KSb [P3221] / HSE06+D3 / calculated band gap: 1.40 eV [experiment: KSb (P21/c): band gap 0.9 eV]
CaZrN2 [I4_1/amd] / DD-r2SCANH with spin-orbit coupling / calculated band gap: 0.95 eV